Computed values

[r2SCAN] CuMnAs2O7 (C2): maximum local spin moment = 4.340 μ_B
[MACE-MPA-0 (machine-learned potential)] hexagonal NaNbSeS (P-6m2, No. 187), uniaxial [0001] strain of -2.25%: energy difference ΔE with respect to the unstrained lattice = 3.280 meV per atom, uniaxial stress (tension positive) = -2.428 GPa
[CHGNet 0.3.0 (machine-learned potential)] rhombohedral InAsNi2O6 (R3, No. 146): G_VRH = 49.22 GPa, isotropic Young's modulus in the Voigt–Reuss–Hill (VRH) scheme = 131.4 GPa, C11 = 211.5 GPa, C12 = 112.9 GPa, C13 = 91.41 GPa, C33 = 185.8 GPa
[PBEsol] cubic Mo2Co (Fm-3m, No. 225) (remark: not the ground state; doubtful): maximum local spin moment = 0.003 μ_B